First-principles data

We ran DFT (r2SCAN) on triclinic BaIn4 (P-1) and found that its field gradient Vzz (Ba) is 1.88 ×10²¹ V/m², its field gradient's asymmetry (Ba) is 0.27, its quadrupole coupling size (Ba) is 10.7 MHz and its highest NQR line (Ba) is 5.44 MHz.
We ran DFT (r2SCAN) on TiCrB (C2/m) and found that its mean Bader basin volume (Ti) is 9.4 Å³, its mean Bader basin volume (Cr) is 12.5 Å³ and its mean Bader basin volume (B) is 10.7 Å³.
When ScZrGe4 (Amm2) is calculated with DFT (r2SCAN), the permittivity at 633 nm (ε1) is -0.61 and the permittivity at 633 nm (ε2) is 24.
When orthorhombic Sr2Sb2O5 (Pnma) is calculated with DFT (r2SCAN), the shear modulus is 27.6 GPa, the Young's modulus is 69.7 GPa, the Poisson ratio is 0.26, the density is 5.02 g/cm³, the hydrostatic bulk modulus is 44.4 GPa and the universal anisotropy index is 0.86.